r2SCAN run on ZnPd4Sr2Si3 (No. 115), Ga_Si (5-fold site), doped with 16.7% gallium finished: a = 4.369 angstrom, unit-cell edge length c = 9.930 angstrom, doped-site bond distance d_avg, averaged over the 5 nearest neighbours = 2.588 angstrom, ΔV/V (per-atom volumes) = 1.154 %
r2SCAN run on GaZn2Cu8Ge (No. 2) (remark: doubtful: it includes the strain energy of another functional's geometry) finished: mixing energy relative to Cu4ZnGa and Cu4ZnGe in the C2/m structure = -0.297 meV/atom
HISS run on NiPd5 (No. 123), (110)-oriented surface, t_film = 5.8 Å finished: calculated E_gap = 0.00 eV
LDA run on Bi3Te2Se (P-3m1) finished: calculated energy of the lowest unoccupied state relative to the highest occupied state = 0.000 eV
LDA run on Mo2W2S5Te3 (No. 156), v_Te^{×} (site 3 of 3), 48-atom supercell, elemental reference states (remark: doubtful: it includes the strain energy of another functional's geometry) finished: E_form = 2.15 eV
SevenNet-0 (machine-learned potential) run on Ta6TeS3 (No. 38) (remark: doubtful: it includes the strain energy of another functional's geometry) finished: formation energy = -0.65 eV per atom
PBEsol run on GaIn2Sr4, film with its surfaces parallel to the (10-11) planes, ≈14-Å-thick layer with the outermost Sr substituted by Ba, indices in the ordered crystal's lattice basis finished: E_vac − E_F = 2.65 eV
HSE06 run on Tl2LaInO4 (P2/m) finished: cell volume per atom = 17.4 Å³/atom
LDA run on Ga6Ag (No. 123), Al_Ga (12-fold site), site fraction 1/24 finished: near-Fermi-level density of states (DOS, window half-width ≈ 0.4 eV) = 0.353 states/eV per atom
AM05 run on Pd3Au3Ag (P63/m), (10-10) surface, 12.9 Å film finished: E_vac − E_F = 4.87 eV
TASK run on Tl2SeI4 (No. 139), (101)-oriented surface, t_film = 5.9 Å finished: CBM depth below vacuum = 3.44 eV
GFN1-xTB (tight binding) run on Nb5Se4 (No. 87) finished: near-Fermi-level density of states (DOS, window half-width ≈ 0.4 eV) = 1.652 states/eV per atom